Simulation summary

crystal & symmetry & method & volume per atom [A^3/atom] \\
\hline
Cd$_4$SnSiO$_8$ & F$\bar{4}$3m & BLYP & 14.0 \\